Task: estimate the r2SCAN result for Hf₃Ga₂ (space group P4/mbm, #127).
Answer: lattice constant a 7.226 Å, lattice constant c 3.660 Å, density 11.73 g/cm³, mean distance to the nearest neighbour 2.684 Å, shortest distance from Ga to its first shell of neighbours 2.534 Å and longest distance from Ga to its first shell of neighbours 2.861 Å

Q: What does MACE-MPA-0 (machine-learned potential) give for ordered Zr₀.₇₅Ti₀.₂₅O₂ (space group Cmmm, #65)?
A: The volume is 12.6 Å³ per atom.

Q: What does BEEF-vdW give for RuNiCo₄ (space group C2/m, #12)?
A: The density of states within about 0.2 eV of the Fermi level is 1.458 states/eV per atom, the spin polarisation near the Fermi level is -55.33 % and the largest spin moment on one atom is 1.832 μB.

Task: estimate the r2SCAN result for Nb5CN4 (space group R-3m) (at 15 GPa).
Answer: lattice constant a 3.091 Å, lattice constant c 37.72 Å, density 8.501 g/cm³, mean distance to the nearest neighbour 2.168 Å, shortest distance from Nb to its first shell of neighbours 2.153 Å and longest distance from Nb to its first shell of neighbours 2.237 Å